Crystal  Space group  Case  Functional  Remark  Result
trigonal ordered ZrS0.5Se1.5  P-3m1, #164  25% unlike-species pairs, P-3m1 ordering  optB88-vdW  doubtful: the gap is so narrow that the bands may be inverted  hole effective mass (harmonic mean over directions) 0.261 m0
CrO3  Ama2  +1% uniaxial strain along [100]  r2SCAN meta-GGA  doubtful  hole effective mass (harmonic mean over directions) 2.178 m0
trigonal ordered AlSe0.75S0.25  P3m1, #156  -  DFT-LDA  -  hole effective mass (harmonic mean over directions) 0.418 m0
KLaHf2O6  C2/m  -  DFT (PBE)  -  hole effective mass (harmonic mean over directions) 2.172 m0
tetragonal strontium titanium trioxide  P4mm, #99  -  r2SCAN meta-GGA  doubtful  hole effective mass (harmonic mean over directions) 1.181 m0
monoclinic Mg3CdZn2O6  Cm, #8  +2% biaxial strain in (001), no Poisson relaxation  LAK  doubtful  hole effective mass (harmonic mean over directions) 1.106 m0
tetragonal RbAgO  I4/mmm, #139  -1.5% biaxial strain in (100), no Poisson relaxation  r2SCAN meta-GGA  doubtful  hole effective mass (harmonic mean over directions) 3.773 m0
trigonal Cu2GaAlO4  P-3m1, #164  -3% biaxial strain in (0001), no Poisson relaxation  r2SCAN meta-GGA  doubtful  hole effective mass (harmonic mean over directions) 2.045 m0
Cu2InGaO4  P2/m  -3% uniaxial strain along [100]  r2SCAN meta-GGA  doubtful  hole effective mass (harmonic mean over directions) 1.086 m0
tetragonal Sr2TiSnO6  P4/mmm, #123  at p = 2.5 GPa  DFT (PBEsol)  doubtful  hole effective mass (harmonic mean over directions) 1.070 m0
trigonal ordered Ga0.625Al0.375Se  P3m1, #156  biaxially strained by +1% in the (0001) plane  PBE+D3(BJ)  -  hole effective mass (harmonic mean over directions) 0.277 m0; E_strained − E_unstrained 1.462 meV per atom; direction-averaged in-plane stress σip (positive for tension) 1.083 GPa
delafossite copper tantalum nitride  -  -1% axial strain in the [1-100] direction  DFT (PBE)  -  hole effective mass (harmonic mean over directions) 0.332 m0; E_strained − E_unstrained 1.324 meV per atom; uniaxial stress (+ tensile, − compressive) -3.198 GPa
monoclinic ZnCd2WN4  Pc, #7  biaxially strained by +0.75% in the (001) plane  GLLB-SC  -  hole effective mass (harmonic mean over directions) 1.472 m0
WMoSe2Te2  P-6m2  -  PBE+rVV10L  doubtful  hole effective mass (harmonic mean over directions) 0.984 m0
rhombohedral MgCdSn2O6  R3, #146  biaxially strained by +0.75% in the (10-10) plane  PBEsol+D3  -  hole effective mass (harmonic mean over directions) 2.183 m0
triclinic NaCrMn3O8  P-1, #2  -  DFT (PBE)  doubtful: the gap is so narrow that the bands may be inverted  hole effective mass (harmonic mean over directions) 1.851 m0
Li2HOCl  Pnma  -1.2% biaxial strain in the (001) plane  DFT (PBEsol)  doubtful  hole effective mass (harmonic mean over directions) 3.910 m0
orthorhombic ordered Mg0.5Zn0.5O  Pmc21, #26  +1.6% axial strain along [100] at fixed cross-section  DFT-LDA  -  hole effective mass (harmonic mean over directions) 1.014 m0; E_strained − E_unstrained 1.925 meV per atom; uniaxial stress (+ tensile, − compressive) 3.294 GPa
tetragonal ordered Sc0.6In0.4N  I4/mmm, #139  +1.5% axial strain in the [001] direction  DFT (PBE)  -  hole effective mass (harmonic mean over directions) 0.530 m0; E_strained − E_unstrained 1.731 meV per atom; uniaxial stress (+ tensile, − compressive) 3.102 GPa
monoclinic BiSbSe3  C2/m, #12  -  r²SCAN+D3(BJ)  -  hole effective mass (harmonic mean over directions) 0.565 m0
monoclinic LaLuTaNbO8  P2, #3  biaxially strained by +1% in the (010) plane  r2SCAN meta-GGA  -  hole effective mass (harmonic mean over directions) 1.957 m0; E_strained − E_unstrained 2.279 meV per atom; direction-averaged in-plane stress σip (positive for tension) 3.114 GPa
KHfAsCl2  P-6m2  -  LDA (VWN)  -  hole effective mass (harmonic mean over directions) 1.586 m0
triclinic SnGeSeS3  P1, #1  -1.5% axial strain in the [001] direction  DFT (PBEsol)  doubtful  hole effective mass (harmonic mean over directions) 0.516 m0
tetragonal ordered W0.75Mo0.25O3  I4mm, #107  biaxially strained by -1% in the (001) plane  DFT (PBEsol)  doubtful  hole effective mass (harmonic mean over directions) 1.553 m0